{"formula": "O vacancy with 2 N in place of 2 O beside it near the interface of monoclinic HfO2(001) on amorphous SiO2", "case": "0.2 Å inside the m-HfO2 layer, measured from interface 1", "xc": "DFT-r2SCAN", "remark": "one site in one model; a metastable level in HSE06; involves a charge at which two N have bonded as N2 or its anion; the defect moves or rebonds away from this site; a nearby site is lower; a lower state of another sort isn't counted; includes a wider rearrangement of the stack; the same calculation in HSE06 missed its lab check", "Fermi level above the monoclinic HfO2 VBM at which charge states +5 and +4 have equal formation energy [eV]": 1.71}